Simulation summary

formula & space group & system & method & remark & Fermi contact hyperfine coupling a$_{iso}$ of ¹⁷O [MHz] & anisotropic part b of the ¹⁷O hyperfine interaction (A∥ = a$_{iso}$ + 2b) [MHz] \\
\hline
alpha-quartz silica & P3$_2$21 & As dopant on a Si site neighboring an As dopant on a Si site, charge +1, spin 1/2, about C1 symmetry, nucleus: O with 1 Si at 1.66 Å and 1 As at 1.68 Å, 4.41 Å from the atom with the most spin & r2SCAN on HSE06 geometries & this charge is never the stable one; in a test radical the isotropic part was over 25% off the all-electron value & -8.65 & -3.10 \\